Within r2SCAN meta-GGA, Ge₇S₅SeTe (R3m) (remark: doubtful: it relaxed to a cell whose proportions differ from the given one's by over 8%) is found to have an average electron effective mass of 0.27 m_0.
Ge₂Bi₂S₅ (P3̄m1) was studied in DFT-LDA, where its average electron effective mass equals 0.21 m_0.
SnAl₂Si₃O₁₁ (P1) was studied in rVV10, where its average electron effective mass equals 0.67 m_0.
Within HSEsol, Ba2ScO3F (P4/nmm) is found to have an average electron effective mass of 0.60 m_0.
Within r2SCAN meta-GGA, Ga₆ZnSiN₈ (P4̄2m) is found to have an average electron effective mass of 0.20 m_0.
ordered Cd₀.₈Hg₀.₂S (I4̄m2) was studied in r2SCAN meta-GGA, where its average electron effective mass equals 0.13 m_0.
SbGa3Se4TeS (Cm) was studied in r2SCAN meta-GGA, where its average electron effective mass equals 0.51 m_0.
Mg4AlGa3As4O4 (P1) was studied in optPBE-vdW, where its average electron effective mass equals 0.15 m_0.
Bi₂Ag₂O₂SSe (P4mm) was studied in vdW-DF2, where its average electron effective mass equals 0.18 m_0.
Zn₂HgMg₂Se₅ (R3m) was studied in DFT-LDA, where its average electron effective mass equals 0.07 m_0.
CaLiTeI (R3m) was studied in r2SCAN meta-GGA (remark: doubtful), where its average electron effective mass equals 0.82 m_0.
Within DFT (PBEsol), Al₂Ga₂InSb₅ (I4̄m2) (remark: doubtful: the gap is so narrow that the bands may be inverted) is found to have an average electron effective mass of 0.03 m_0.